DFT results

1. P6/mmm TaB2(0001) on I41/amd TiO2(112): r²SCAN+rVV10 (remark: this method failed a lab check: work of separation) work of separation 2.17 J/m²